First-principles data

* AgVO3·H2O (Pnma, no. 62): r²SCAN+rVV10 shifted to the HSE06 gap refractive index at long wavelengths 2.03, electronic permittivity 4.12, refractive index at 589 nm 2.11, birefringence at long wavelengths 0.147, birefringence at 589 nm 0.184, Abbe number 15
* CaAl12Si4O27 (P-3, no. 147): r²SCAN shifted to the HSE06 gap refractive index at long wavelengths 1.71, electronic permittivity 2.92, refractive index at 589 nm 1.72, birefringence at long wavelengths 0.002, birefringence at 589 nm 0.002, Abbe number 90
* Na4RhPu3S8 (R-3m, no. 166): r²SCAN shifted to the HSE06 gap refractive index at long wavelengths 2.71, electronic permittivity 7.37, refractive index at 589 nm 2.11, birefringence at long wavelengths 0.596, birefringence at 589 nm 0.298, onset of direct absorption at 1 per μm 1.48 eV
* AuIn5S8 (F-43m, no. 216): r²SCAN shifted to the HSE06 gap refractive index at long wavelengths 2.76, electronic permittivity 7.61, refractive index at 589 nm 3.11, onset of direct absorption at 1 per μm 0.76 eV, computed onset above band gap 0.15 eV, onset of direct absorption at 10 per μm 2.47 eV
* NaCuHfSe3 (Pnma, no. 62): r²SCAN shifted to the HSE06 gap refractive index at long wavelengths 2.74, electronic permittivity 7.50, refractive index at 589 nm 3.16, birefringence at long wavelengths 0.310, birefringence at 589 nm 0.618, onset of direct absorption at 1 per μm 1.32 eV
* Li2TlAgCl6 (R3, no. 146): r²SCAN shifted to the HSE06 gap refractive index at long wavelengths 1.99, electronic permittivity 3.97, refractive index at 589 nm 2.16, birefringence at long wavelengths 0.003, birefringence at 589 nm 0.027, onset of direct absorption at 1 per μm 2.46 eV
* K2NaVF6 (R-3m): r²SCAN+U shifted to the HSE06 gap refractive index at long wavelengths 1.44, electronic permittivity 2.07, refractive index at 589 nm 1.45, Abbe number 82, onset of direct absorption at 1 per μm 3.73 eV, computed onset above band gap 0.14 eV
* Cs2SrCaI6 (Fm-3m, no. 225): r²SCAN+rVV10 shifted to the HSE06 gap refractive index at long wavelengths 1.82, electronic permittivity 3.33, refractive index at 589 nm 1.87, Abbe number 23, onset of direct absorption at 1 per μm 5.01 eV, computed onset above band gap 0.28 eV
* C6H10N3O6PZn (P-1, no. 2): r²SCAN+rVV10 shifted to the HSE06 gap refractive index at long wavelengths 1.64, electronic permittivity 2.70, refractive index at 589 nm 1.66, birefringence at long wavelengths 0.138, birefringence at 589 nm 0.148, Abbe number 49
* Rb2Hg2CrBr4 (I4/mmm, no. 139): r²SCAN+rVV10 shifted to the HSE06 gap refractive index at long wavelengths 2.20, electronic permittivity 4.83, refractive index at 589 nm 2.88, birefringence at long wavelengths 0.416, birefringence at 589 nm 1.588, onset of direct absorption at 1 per μm 2.05 eV
* SrCuScS3 (C2/m): r²SCAN shifted to the HSE06 gap refractive index at long wavelengths 2.56, electronic permittivity 6.56, refractive index at 589 nm 2.82, birefringence at long wavelengths 0.060, birefringence at 589 nm 0.113, onset of direct absorption at 1 per μm 2.34 eV
* C12H22N6O10 (P-1, no. 2): r²SCAN+rVV10 shifted to the HSE06 gap refractive index at long wavelengths 1.65, electronic permittivity 2.71, refractive index at 589 nm 1.67, birefringence at long wavelengths 0.223, birefringence at 589 nm 0.242, Abbe number 39